We ran r2SCAN on r2SCAN+rVV10 geometries on a vacuum-separated HfO2 (-111) slab containing 6 cation layers and constructed from the monoclinic structure (space group P21/c) (bare, doped with 2 Sm for Hf and 1 O vacancy per 44 Å² cell, dopants in the outermost cation layer) (remark: not checked against measurements) and found that its solution energy (taking up bixbyite Sm2O3 and giving off monoclinic HfO2) is -0.464 eV per Sm and its change in vacuum-level discontinuity on dopant incorporation (surface near the dopants minus remote surface) is -1.30 eV.